Computed values

Crystal; Space group; System; Theory; Remark; Result
tetragonal MnCs2H5F; I4mm; -; HSE06; -; computed band gap 4.00 eV
L11 PtPd; R-3m; (11-20) surface, 5.6 Å film; PBE; -; "mean distance to the nearest neighbour 2.632 Å; distance between the film's outermost nuclei 4.243 Å; shortest distance between two atoms 2.577 Å"
rhombohedral B12AsP; R3m; -; PBEsol+D3(BJ); -; electron effective mass 0.35 m_e
orthorhombic Ta2O5 (tantalum pentoxide); Pmmn; (010) slab, 13.1 Å film; MACE-MPA-0 (machine-learned potential); doubtful; surface energy 0.69 J/m2
SnGeSe2; Pmc21; sheet, 2 layers; PBE; doubtful; electron affinity 3.99 eV
tetragonal PbPd2Y2; P4/mbm; (100) slab, 3.9 Å film; r2SCAN; -; computed band gap 0.00 eV
Zn2SeTe; P3m1; (11-20) surface, 4.1 Å film; PBEsol; -; surface energy 0.26 J/m2
ScAlN2; P3m1; (11-20) surface, 8.3 Å film; r2SCAN; -; "mean distance to the nearest neighbour 1.901 Å; distance between the film's outermost nuclei 6.916 Å; shortest distance between two atoms 1.806 Å"
TaPO5; -; (100)-oriented slab, about 10 Å thick (on the ordered crystal's own axes), with Se for the outermost O; HSE06@PBE; -; electron affinity 4.09 eV
tetragonal RuCuBaAs2; I-4m2; neutral antisite Ru on the Cu sublattice (Ru_Cu), 25-atom cell, from the pure elements; PBEsol; doubtful: it includes the strain energy of another functional's geometry; formation energy -0.86 eV
SnGeSeTe; Pm; -; r2SCAN+rVV10; -; "lattice constant a 4.751 Å; lattice constant b 4.108 Å; lattice constant c 11.49 Å"
hexagonal Ni2As; P-62m; -; PW91; -; volume 12.7 Å³/atom